Computed values

cubic HgK2Te [Fm-3m, cubic] by PET-OMat-S (machine-learned potential) -> isotropic shear modulus μ (Hill approximation) 9.18 GPa, E_VRH 22.68 GPa, single-crystal elastic constant C11 24.76 GPa, single-crystal elastic constant C12 9.04 GPa, single-crystal elastic constant C44 10.19 GPa, VRH Poisson's ratio 0.235
Li3Nb3FeOs2Sn3 [Imm2] by PBEsol -> isotropic shear modulus μ (Hill approximation) 80.18 GPa, E_VRH 208.1 GPa, maximum phonon frequency at Γ (simulation cell) 446.3 1/cm, formation energy referenced to the F-43m phases of LiNbFeSn and LiNbOsSn 4.207 meV/atom, VRH Poisson's ratio 0.298, isotropic aggregate V_P 5.277 km s⁻¹
HgCd2S2Se [I-4m2] by PBEsol -> isotropic shear modulus μ (Hill approximation) 16.19 GPa, E_VRH 44.42 GPa, single-crystal elastic constant C11 86.02 GPa, single-crystal elastic constant C12 36.45 GPa, single-crystal elastic constant C13 51.60 GPa
Li3TaSSe3 [R3m] by MACE-MPA-0+D3(BJ) (machine-learned potential) -> isotropic shear modulus μ (Hill approximation) 7.00 GPa, E_VRH 17.83 GPa, single-crystal elastic constant C11 20.18 GPa, single-crystal elastic constant C12 5.61 GPa, single-crystal elastic constant C13 11.57 GPa, single-crystal elastic constant C33 23.17 GPa
trigonal Na2Sb2Th [P-3m1, trigonal] by PBEsol+D4+SOC -> isotropic shear modulus μ (Hill approximation) 20.50 GPa, E_VRH 52.47 GPa, single-crystal elastic constant C11 72.05 GPa, single-crystal elastic constant C12 26.33 GPa, single-crystal elastic constant C13 27.58 GPa
cubic GaMgRhTi [F-43m, cubic] by PET-OMat-S+D3(BJ) (machine-learned potential) -> isotropic shear modulus μ (Hill approximation) 56.90 GPa, E_VRH 150.5 GPa, single-crystal elastic constant C11 168.7 GPa, single-crystal elastic constant C12 127.3 GPa, single-crystal elastic constant C44 108.8 GPa, VRH Poisson's ratio 0.322
In2BP3 [I-4m2] by PBEsol -> isotropic shear modulus μ (Hill approximation) 40.32 GPa, E_VRH 104.6 GPa, single-crystal elastic constant C11 141.4 GPa, single-crystal elastic constant C12 40.15 GPa, single-crystal elastic constant C13 65.40 GPa
orthorhombic Al3Fe5Mn [Fmm2, orthorhombic] by PET-OMat-S (machine-learned potential) -> isotropic shear modulus μ (Hill approximation) 83.54 GPa, E_VRH 214.1 GPa, maximum phonon frequency at Γ (simulation cell) 365.6 1/cm, VRH Poisson's ratio 0.281, isotropic aggregate V_P 6.406 km s⁻¹, aggregate shear-wave velocity V_S 3.534 km s⁻¹
K2NaBi [F-43m] by PET-OMat-S (machine-learned potential) -> isotropic shear modulus μ (Hill approximation) 5.41 GPa, E_VRH 14.32 GPa, single-crystal elastic constant C11 18.56 GPa, single-crystal elastic constant C12 10.91 GPa, single-crystal elastic constant C44 6.84 GPa, VRH Poisson's ratio 0.323
tetragonal BiInNi2Ti2 [I-42d, tetragonal] by PET-OMat-S (machine-learned potential) -> isotropic shear modulus μ (Hill approximation) 55.62 GPa, E_VRH 142.1 GPa, single-crystal elastic constant C11 189.1 GPa, single-crystal elastic constant C12 66.93 GPa, single-crystal elastic constant C13 64.96 GPa, single-crystal elastic constant C33 183.6 GPa
rhombohedral BaO6S2Sr [R-3, rhombohedral] by PBEsol -> isotropic shear modulus μ (Hill approximation) 14.09 GPa, E_VRH 38.53 GPa, single-crystal elastic constant C11 78.12 GPa, single-crystal elastic constant C12 39.70 GPa, single-crystal elastic constant C13 43.72 GPa, single-crystal elastic constant C33 46.20 GPa
ZnPInS4 [Imma] by PET-MAD-S 1.6+D3(BJ) (machine-learned potential) -> isotropic shear modulus μ (Hill approximation) 31.60 GPa, E_VRH 83.47 GPa, VRH Poisson's ratio 0.321, isotropic aggregate V_P 5.425 km s⁻¹, aggregate shear-wave velocity V_S 2.788 km s⁻¹, Debye temperature from elastic wave velocities 343.6 K
monoclinic GeSi2 [C2/m, monoclinic] by PET-OMAD-S (machine-learned potential) -> isotropic shear modulus μ (Hill approximation) 46.75 GPa, E_VRH 117.5 GPa, VRH Poisson's ratio 0.257, Vickers hardness H_V from an empirical formula 7.060 GPa, isotropic aggregate V_P 6.455 km s⁻¹, aggregate shear-wave velocity V_S 3.694 km s⁻¹
tetragonal CuHfSc [P4/mmm, tetragonal] by PBEsol -> isotropic shear modulus μ (Hill approximation) 35.69 GPa, E_VRH 95.62 GPa, single-crystal elastic constant C11 146.5 GPa, single-crystal elastic constant C12 64.46 GPa, single-crystal elastic constant C13 86.81 GPa, single-crystal elastic constant C33 125.8 GPa
In2Ga5AlP8 [P3m1] by GFN1-xTB (tight binding) -> isotropic shear modulus μ (Hill approximation) 34.57 GPa, E_VRH 89.19 GPa, single-crystal elastic constant C11 118.1 GPa, single-crystal elastic constant C12 48.35 GPa, single-crystal elastic constant C13 38.63 GPa, single-crystal elastic constant C33 151.2 GPa
trigonal MgPb3Sn2Te6 [P3m1, trigonal] by PET-OMAD-S (machine-learned potential) -> isotropic shear modulus μ (Hill approximation) 20.76 GPa, E_VRH 53.50 GPa, single-crystal elastic constant C11 67.13 GPa, single-crystal elastic constant C12 23.18 GPa, single-crystal elastic constant C13 35.08 GPa, single-crystal elastic constant C33 58.35 GPa
trigonal Al2AsInP2 [P3m1, trigonal] by GFN1-xTB (tight binding) -> isotropic shear modulus μ (Hill approximation) 25.73 GPa, E_VRH 68.29 GPa, single-crystal elastic constant C11 103.4 GPa, single-crystal elastic constant C12 47.40 GPa, single-crystal elastic constant C13 41.88 GPa, single-crystal elastic constant C33 123.8 GPa
tetragonal Cd2HgMgS4 [I-42m, tetragonal] by PET-OMAD-S (machine-learned potential) -> isotropic shear modulus μ (Hill approximation) 16.62 GPa, E_VRH 45.55 GPa, single-crystal elastic constant C11 70.21 GPa, single-crystal elastic constant C12 52.08 GPa, single-crystal elastic constant C13 52.51 GPa, single-crystal elastic constant C33 71.96 GPa
Cs2SrCaCl6 [Fm-3m] by PBEsol -> isotropic shear modulus μ (Hill approximation) 12.05 GPa, E_VRH 31.15 GPa, single-crystal elastic constant C11 58.42 GPa, single-crystal elastic constant C12 8.36 GPa, single-crystal elastic constant C44 7.03 GPa
trigonal LaRb2S4Sc [P-3m1, trigonal] by PET-MAD-S 1.6 (machine-learned potential) -> isotropic shear modulus μ (Hill approximation) 26.46 GPa, E_VRH 66.07 GPa, single-crystal elastic constant C11 81.12 GPa, single-crystal elastic constant C12 27.68 GPa, single-crystal elastic constant C13 23.86 GPa, single-crystal elastic constant C33 81.20 GPa
tetragonal Cl4K2S [I4/mmm, tetragonal] by SevenNet-l3i5 (machine-learned potential) -> isotropic shear modulus μ (Hill approximation) 5.45 GPa, E_VRH 13.81 GPa, single-crystal elastic constant C11 23.86 GPa, single-crystal elastic constant C12 3.85 GPa, single-crystal elastic constant C13 4.17 GPa, single-crystal elastic constant C33 17.81 GPa
tetragonal GaRhV2 [P4/mmm, tetragonal] by MACE-MPA-0 (machine-learned potential) (remark: doubtful: the cell is unstable against strain in DFT) -> isotropic shear modulus μ (Hill approximation) 37.37 GPa, E_VRH 104.2 GPa, single-crystal elastic constant C11 175.4 GPa, single-crystal elastic constant C12 173.2 GPa, single-crystal elastic constant C13 136.9 GPa, single-crystal elastic constant C33 240.5 GPa
monoclinic Sb2Te5 [C2/m, monoclinic] by rVV10 -> isotropic shear modulus μ (Hill approximation) 8.00 GPa, E_VRH 20.63 GPa, VRH Poisson's ratio 0.290
orthorhombic AlSiTa [Fdd2, orthorhombic] by PET-OMAD-S (machine-learned potential) -> isotropic shear modulus μ (Hill approximation) 86.51 GPa, E_VRH 219.7 GPa, VRH Poisson's ratio 0.270, isotropic aggregate V_P 5.648 km s⁻¹, aggregate shear-wave velocity V_S 3.172 km s⁻¹, Debye temperature from elastic wave velocities 424.3 K